ordered Hg0.5Cd0.5Se0.25S0.25Te0.5 in Pmm2, orthorhombic by DFT (LDA) → volumetric mass density 6.962 g/cm3, mean nearest-neighbor separation 2.627 Å, a-axis length 4.381 Å, cell parameter along the b axis 17.56 Å, lattice parameter c 6.154 Å, average Cd-site bond length (4 nearest neighbors) 2.672 Å